First-principles data

1. Ag12SiGeS2O16 in I-4m2: DFT (PBEsol) enthalpy of mixing ΔH_mix from the I41/amd end members Ag6SiSO8 and Ag6GeSO8 -0.018 meV per atom